Calculated properties

TiAuZn (space group P-6m2, no. 187) by DFT (r2SCAN) => atomic volume 16.1 Å^3/atom
Ba2MnAs2 (space group Ibam) by r2SCAN+rVV10 => linear pressure coefficient of E$_g$ -48.8 meV/GPa, calculated dE_g/d ln V 2.09 eV, calculated dE_g^dir/d ln V 2.09 eV, logarithmic volume derivative of the magnetic moment 0.22, bulk modulus B 42.9 GPa
CeNiF6 (space group Fm-3m) by r2SCAN+U => asymptotic Curie temperature 11 K
AuTi2S4 (space group Fd-3m) by hybrid DFT (HSE06) => calculated bandgap 0.00 eV
TiBi$_4$ (space group P4/mcc, no. 124) by r2SCAN+rVV10 => mean atoms-in-molecules (AIM) basin volume for Ti 12.4 Å³, mean atoms-in-molecules (AIM) basin volume for Bi 33.4 Å³
Zr$_3$InB (space group Pm-3m, no. 221) by DFT (r2SCAN) (remark: metallic, and in good metals electrons carry most of the heat) => K/μ 1.41, compressional wave velocity 5.95 km/s, shear wave velocity 3.59 km/s, Debye velocity 3.97 km/s, Debye characteristic temperature 434 K, κ$_L$,min 0.99 W/m·K
ordered Ba$_{0.25}$Sr$_{0.375}$Ca$_{0.375}$ (space group R32, no. 155) by DFT (r2SCAN) => atomic volume 55.6 Å^3/atom
TlGeF$_3$ (space group P2$_1$/m, no. 11) by r2SCAN+rVV10 => energy above hull (E$_{hull}$) 75 meV atom⁻¹, cohesion energy 3.98 eV/atom, ρ$_{calc}$ 5.98 g cm⁻³, formation energy per atom including spin-orbit coupling -2.125 eV/atom
SrMg2As2 (space group P-3m1) by r2SCAN+rVV10 => per-atom electron population of the occupied As(4s) states 1.8, centroid of the occupied As 4s PDOS (E$_{VBM}$ = 0) -9.85 eV, per-atom electron population of the occupied As(4p) states 5.0, centroid of the occupied As 4p PDOS (E$_{VBM}$ = 0) -1.70 eV
Ni2InSe3 (space group P-3m1) by DFT (r2SCAN) => magnetic moment per atom 0.00 μB per atom
Sr3Fe2NbO9 (space group P-3m1) by r2SCAN+U => V$_{zz}$(Fe) -0.32 ×10²¹ V/m², EFG asymmetry parameter η at the Fe site 0.00, V$_{zz}$(Nb) -0.97 ×10²¹ V/m², EFG asymmetry parameter η at the Nb site 0.00, Nb quadrupolar coupling constant C$_Q$ (absolute value) 7.47 MHz, highest zero-field quadrupole resonance frequency of the Nb nuclei 1.25 MHz
TlMnZrTe3 (space group Cmcm) by r2SCAN+rVV10 => saturation magnetic polarisation J$_s$ 0.27 T, spin polarization at the Fermi level -100 %
TiZn5 (space group Immm) by DFT (r2SCAN) => largest sphere-integrated spin magnetic moment 0.87 Bohr magnetons
WPd$_{12}$ (space group Im-3, no. 204) by DFT (r2SCAN) => L* value 81, CIELAB red-green coordinate a* 0.00, b* coordinate in CIELAB colour space -1, CIE 1976 a,b chroma 1
FeRh$_2$Pt$_8$ (space group C2/m, no. 12) by DFT (r2SCAN) => shear modulus μ 95.7 GPa, Young's modulus 255 GPa, Poisson ratio 0.33, ρ$_{calc}$ 18.6 g cm⁻³, bulk modulus B 254 GPa, universal anisotropic index 0.46
Co3RhSb4 (space group P2/m) by DFT (r2SCAN) => average Bader charge of Co -0.12 e, average Bader charge of Rh -0.58 e, average Bader charge of Sb 0.23 e